Within OFR2, Pd₈PtTe₆ (P1) (far configuration) (remark: doubtful: it includes the strain energy of another functional's geometry) is found to have a pair interaction energy (negative = attractive) of 0.089 eV.
AuSi7C8 (Cm) (close pair) was studied in PET-OMat-S (machine-learned potential), where its pair interaction energy (negative = attractive) equals -1.180 eV.
Within r2SCAN+D3(BJ), Ga₈RhSe₇ (Pm) (middle impurity pair) is found to have a pair interaction energy (negative = attractive) of -0.262 eV.
Within HSE06, Pb₄Cd₂Sn₂AsTe₇ (P1) (two solute atoms near each other) (remark: doubtful: it includes the strain energy of another functional's geometry) is found to have a pair interaction energy (negative = attractive) of 0.096 eV.
Within OFR2, Y₄IrSi₇ (Cmcm) (far configuration) (remark: doubtful: it includes the strain energy of another functional's geometry) is found to have a pair interaction energy (negative = attractive) of 0.781 eV.
Pd₆Bi₅AsSb₂ (P1) (two solute atoms near each other) was studied in rev-vdW-DF2 (remark: doubtful: it includes the strain energy of another functional's geometry), where its pair interaction energy (negative = attractive) equals -0.287 eV.
Within HSE06, Al4GaB7P12 (Cm) (close pair) (remark: doubtful: the reference from which the result counts may be unsound) is found to have a pair interaction energy (negative = attractive) of -0.492 eV.
Within PBEsol, Ti₁₁PbAu₄ (Immm) (two solute atoms near each other) (remark: doubtful) is found to have a pair interaction energy (negative = attractive) of 0.241 eV.
Hf₈AgAu₇In₈ (Fmm2) (two solute atoms near each other) was studied in PBEsol, where its pair interaction energy (negative = attractive) equals 0.000 eV.
Within rVV10, Ta₃W₃S₆SbTe₅ (Cm) (middle impurity pair) (remark: doubtful: the cells may differ in a second way, such as a distortion that only some of them made, so their differences needn't come from the stated change) is found to have a pair interaction energy (negative = attractive) of -0.624 eV.
Cd₆Zn₂S₂AsSe₅ (P3m1) (far configuration) was studied in GAM (remark: doubtful: it includes the strain energy of another functional's geometry), where its pair interaction energy (negative = attractive) equals 0.009 eV.
Pd₈TaIn₇ (Cmmm) (middle impurity pair) was studied in HSE06 (remark: doubtful: it includes the strain energy of another functional's geometry), where its pair interaction energy (negative = attractive) equals -0.286 eV.